Simulation summary

r2SCAN+rVV10 run on β-lithium metatitanate (No. 15) finished: magnetization M = 0.0 μB/atom